the gas-phase reaction MoH2Cp2 → MoCp2 + H2 by transition-state theory on ωB97M-V with Lindemann falloff (remark: this method missed its lab check on main-group rates; spin-contaminated; a bond opens before this saddle, over an unknown barrier; the products need a change of spin) => log10 of an upper bound on the rate constant in s⁻¹ at 300 °C, in 100 Pa of N2 1.6
the gas-phase reaction AlH2(CH3CH(CH3)O) → AlH2 + CH3CH(CH3)O by a collision-limit estimate on PBE0-D3(BJ) with Lindemann falloff (remark: not checked against measurements) => log10 of an upper bound on the rate constant in s⁻¹ at 300 °C, in 100 Pa of N2 -23.3
gas-phase reaction CH2CHOH → CH2CHO + H by a collision-limit estimate on ωB97M-V//PBE0-D3(BJ) with Lindemann falloff (remark: not checked against measurements) => log10 of an upper bound on the rate constant in s⁻¹ at 300 °C, in 100 Pa of N2 -16.2
the gas-phase reaction MoO2Br → MoO2 + Br by a collision-limit estimate on ωB97M-V//PBE0-D3(BJ) with Lindemann falloff (remark: not checked against measurements) => log10 of an upper bound on the rate constant in s⁻¹ at 300 °C, in 100 Pa of N2 -20.6
the gas-phase reaction cyclo[CH2CH2CH2CH2CH2] → cyclo[CH2CH2CH2CH2CH] + H by a collision-limit estimate on r2SCAN-D4//PBE0-D3(BJ) with Lindemann falloff (remark: not checked against measurements) => log10 of an upper bound on the rate constant in s⁻¹ at 300 °C, in 100 Pa of N2 -16.3
gas-phase reaction SiH3I → SiH3 + I by a collision-limit estimate on r2SCAN-D4//PBE0-D3(BJ) with Lindemann falloff (remark: not checked against measurements) => log10 of an upper bound on the rate constant in s⁻¹ at 300 °C, in 100 Pa of N2 -13.3
the gas-phase reaction Co(EtCp)2 → Co(EtCp) + EtCp by a collision-limit estimate on r2SCAN-D4//PBE0-D3(BJ) with Lindemann falloff (remark: not checked against measurements; a ground state's spin is unsure) => log10 of an upper bound on the rate constant in s⁻¹ at 300 °C, in 100 Pa of N2 -14.1
gas-phase reaction cyclo[C(CHCH2)CHCHCHCHCH] → cyclo[C(CCH2)CHCHCHCHCH] + H by a collision-limit estimate on CCSD(T)//PBE0-D3(BJ) with Lindemann falloff (remark: not checked against measurements) => log10 of an upper bound on the rate constant in s⁻¹ at 300 °C, in 100 Pa of N2 -22.4
the gas-phase reaction WO2I2 → WO2I + I by a collision-limit estimate on ωB97M-V//PBE0-D3(BJ) with Lindemann falloff (remark: not checked against measurements) => log10 of an upper bound on the rate constant in s⁻¹ at 300 °C, in 100 Pa of N2 -11.0
gas-phase reaction Ru(C6H6)(chd) → Ru(C6H6) + chd, chd: 1,3-cyclohexadiene by a collision-limit estimate on CCSD(T)//PBE0-D3(BJ) with Lindemann falloff (remark: not checked against measurements; the products need a change of spin) => log10 of an upper bound on the rate constant in s⁻¹ at 300 °C, in 100 Pa of N2 -13.9
gas-phase reaction cyclo[C(CH3)CH2CH2CH2CH] → cyclo[C(CH3)CH2CH2CHCH] + H by a collision-limit estimate on ωB97M-V//PBE0-D3(BJ) with Lindemann falloff (remark: not checked against measurements) => log10 of an upper bound on the rate constant in s⁻¹ at 300 °C, in 100 Pa of N2 -15.0
gas-phase reaction Al(CH3CH(CH2)CH3)2(N(CH3)2) → Al(CH3CH(CH2)CH3)2 + N(CH3)2 by a collision-limit estimate on CCSD(T)//PBE0-D3(BJ) with Lindemann falloff (remark: not checked against measurements) => log10 of an upper bound on the rate constant in s⁻¹ at 300 °C, in 100 Pa of N2 -16.7